First-principles data

Co₃Si₅P in P3̄m1 (compare: mixture) was studied in PBEsol against the same mixture relaxed again, where its PBEsol energy relative to the mixture of competing phases equals 36 meV per atom.